Calculated properties

MACE-MPA-0 (machine-learned potential) run on cubic SrBaHfVO6 (space group F-43m) finished: second-order elastic constant C11 = 162.8 GPa, second-order elastic constant C12 = 165.6 GPa, second-order elastic constant C44 = 82.21 GPa